Simulation summary

Calculations on Sc3InN4 (C2/m) with PBEsol yield an electron effective mass m* of 0.36 mₑ.